DFT results

We ran DFT-LDA on ScCo2Sn [Pm-3m] and found that its magnetic moment is 0.19 μB/atom. In experiments on ScCo2Sn (Fm-3m), the saturation moment per atom is 0.255 μB (at 4.2 or 5 K).
We ran r2SCAN meta-GGA on K3NiO2 [P4_2/mnm] (-2% (110) biaxial strain) and found that its magnetic moment is 0.17 μB/atom.
When TiAlCu3 [R-3m] (ordered R-3m structure with 57% unlike-atom pairs) is calculated with BEEF-vdW, the magnetic moment is 0.08 μB/atom.
When TiFeGa [I4mm] is calculated with r2SCAN meta-GGA (remark: doubtful), the magnetic moment is 0.28 μB/atom.
We ran r2SCAN meta-GGA on NaSr2Fe2N3 [C2/c] (-4.5% uniaxial strain along [100], other dimensions held) and found that its magnetic moment is 0.00 μB/atom.
We ran DFT (PBEsol) on MnRhIr6 [Fmmm] and found that its magnetic moment is 0.24 μB/atom.
When Na2ScTiO4 [P2/m] (+1.6% (001) biaxial strain) is calculated with r2SCAN meta-GGA, the magnetic moment is 0.12 μB/atom.
When Co5Fe2 [C2/m] is calculated with N12, the magnetic moment is 1.80 μB/atom.